Relaxed structures from a DFT study of the aqueous cleavage of the Si-H bond of Si(SiH3)3-H (a cluster model of silicon) by HF; 6 further explicit waters

They can include metastable forms and fragments. Learned potentials proposed many of the starting structures.

The reactants' complex (1 F, 23 H, 6 O and 4 Si atoms, singlet), relaxed in B3LYP-D4 in a continuum of water:
34
pbc="F F F"
Si -0.256 -2.012 -2.55
Si 0.396 -0.025 -1.484
Si -0.451 1.782 -2.717
Si 2.738 0.049 -1.408
H -0.156 -0.005 -0.108
F 2.18 0.799 2.004
O -2.177 -2.347 0.803
O -1.732 2.344 0.799
O -1.912 0.037 2.183
O 0.599 -0.802 2.755
O 0.938 2.929 0.889
O 0.424 -3.056 1.293
H 0.147 -1.974 -3.981
H 0.386 -3.195 -1.916
H -1.731 -2.193 -2.482
H 0.038 1.687 -4.119
H -1.938 1.75 -2.745
H -0.016 3.088 -2.16
H 3.27 -0.188 -2.777
H 3.241 1.365 -0.94
H 3.269 -1.017 -0.518
H 1.47 0.071 2.326
H -2.161 -1.456 1.227
H -2.51 -2.198 -0.094
H -0.775 2.599 0.842
H -2.209 3.083 1.206
H -2.517 0.162 2.93
H -1.893 0.905 1.695
H -0.318 -0.45 2.599
H 0.64 -1.638 2.213
H 1.41 2.171 1.301
H 1.139 3.689 1.456
H -0.499 -2.875 0.984
H 0.967 -3.081 0.491

The products' complex (1 F, 23 H, 6 O and 4 Si atoms, singlet), relaxed in B3LYP-D4 in a continuum of water:
34
pbc="F F F"
Si -1.33 0.197 -2.774
Si -1.646 1.335 -0.745
Si -2.675 0.068 0.951
Si 0.207 2.583 -0.005
H -0.747 3.666 -3.25
F -2.792 2.507 -1.103
O 0.161 -0.539 -0.209
O 1.142 -0.657 2.316
O 0.015 -3.179 2.568
O 2.666 -0.342 -1.263
O 3.668 -0.13 1.295
O -0.58 -3.161 -0.122
H -1.687 -1.24 -2.64
H 0.081 0.294 -3.229
H -2.193 0.782 -3.838
H -4.01 0.648 1.266
H -1.867 0.071 2.197
H -2.878 -1.342 0.527
H 1.396 2.353 -0.865
H 0.566 2.233 1.394
H -0.119 4.035 -0.046
H 3.112 -0.207 -0.39
H -0.12 -1.487 -0.275
H -0.052 3.369 -3.342
H 0.719 -0.527 1.426
H -1.539 -3.219 -0.246
H 1.033 -0.485 -0.677
H 0.408 -2.275 2.607
H 0.765 0.033 2.883
H 2.738 0.512 -1.716
H 3.949 0.766 1.536
H 2.813 -0.267 1.77
H -0.763 -3.141 3.145
H -0.442 -3.251 0.854

An intermediate (1 F, 23 H, 6 O and 4 Si atoms, singlet), relaxed in B3LYP-D4 in a continuum of water:
34
pbc="F F F"
Si 3.231 0.383 -1.177
Si 1.507 -0.354 0.225
Si 1.815 1.627 1.688
Si 1.967 -1.775 2.025
H 0.117 0.093 -0.052
F 1.156 -1.827 -0.936
O -1.929 0.725 2.062
O -0.85 -1.335 -2.543
O -1.905 -1.911 1.411
O -2.77 -1.257 -0.916
O -0.712 1.479 -2.588
O -2.618 1.331 -0.605
H 4.399 0.858 -0.379
H 2.752 1.558 -1.964
H 3.75 -0.607 -2.165
H 3.002 1.656 2.608
H 0.654 1.842 2.627
H 1.901 2.941 0.962
H 1.758 -3.233 1.787
H 3.392 -1.602 2.432
H 1.143 -1.407 3.212
H -0.753 -0.368 -2.699
H -1.059 1.091 2.29
H -2.114 1.054 1.154
H -0.064 -1.571 -1.982
H -1.979 -1.363 -1.604
H -2.542 -2.39 1.963
H -1.871 -0.987 1.777
H -2.849 -0.254 -0.795
H -2.445 -1.607 -0.006
H -0.941 1.971 -3.392
H 0.168 1.804 -2.335
H -3.371 1.913 -0.789
H -1.94 1.524 -1.298
